Simulation summary

ωB97M-V with measured sublimation enthalpies and rev-vdW-DF2's formation energy of the solid run on the reaction 2 Ir(CH2CHCH2)(CO)3(g) + 11 AlH3(N(CH3)3)(g) → Ir2Al9(s) + 2 AlH2(CH2CHCH2)(g) + 11 N(CH3)3(g) + 6 CO(g) + 29/2 H2(g) (remark: this method missed its lab check) finished: ΔH_rxn(298 K) = -0.43 eV
r2SCAN+rVV10 run on polar orthorhombic (Pca21) Hf₀.₅Zr₀.₅O₂ with Er on 6.25% of the cation sites and compensating vacancies on 1.56% of the O sites, (111) growth plane, +2% biaxial strain, disorder represented by a single quasi-random Hf₁₅Zr₁₅Er₂O₆₃ supercell finished: mean net Bader charge of Er = 2.21 e, mean net Bader charge of Hf = 2.73 e, mean net Bader charge of Zr = 2.69 e, mean net Bader charge of O = -1.36 e
DD-r2SCAN run on AlN, substitutional Li on the Al site neighboring a vacancy on the N sublattice (Li_Al–V_N), lowest formation energy configuration for each q (remark: not checked against measurements) finished: minimum principal component of the elastic dipole tensor, charge state +1, Fermi level at the valence band maximum (positive for expansion) = 8.5 eV, intermediate principal value of the elastic dipole tensor (positive = expansive) for charge state +1, Fermi level at the VBM = 10.5 eV, highest principal component of the elastic dipole tensor, P_max (charge state +1, Fermi level at the valence band maximum, positive for expansion of the host) = 13.4 eV
r2SCAN+rVV10 run on pristine Ru(0001), methoxo(methyl)bis(methylcyclopentadienyl)hafnium adsorbed on a full inhibitor layer of 3-hexyne (bound by hexyne → C6H9* + ½ H2; 3.2 per nm²), less one molecule per cell,, lateral cell area: 1.57 nm² finished: shortest adsorbate–surface H–Ru distance (H of the adsorbate, Ru of the surface) = 2.81 Å, precursor Hf height above the top non-hydrogen atom of the undisturbed layer = 2.2 Å, sum of the Bader net atomic charges over the adsorbed molecule = -0.03 e